Calculated properties

| Compound | Symmetry | System | Functional | Principal ¹³C hyperfine value (smallest in size) [MHz] | Principal ¹³C hyperfine value (middle in size) [MHz] | Principal ¹³C hyperfine value (largest in size) [MHz] | Core-polarization part of the isotropic ¹³C hyperfine coupling [MHz] |
|---|---|---|---|---|---|---|---|
| cubic diamond (carbon) | - | substitutional Os dopant, charge -1, spin 1/2, about C3v symmetry, nucleus: C with 4 C at 1.54 to 1.56 Å, 3.08 Å from the atom with the most spin, mean of 3 alike | HSE06 | 12.9 | 12.9 | 14.6 | 0.12 |
| 3C-SiC | F-43m | C on Si's site next to a vacancy of Si, 3C polytype, charge -1, spin 3/2, about Cs symmetry, nucleus: C with 1 C at 1.57 Å and 2 Si at 1.89 Å, with the most spin | HSE06 | 22.1 | 23.2 | 87.5 | -25.3 |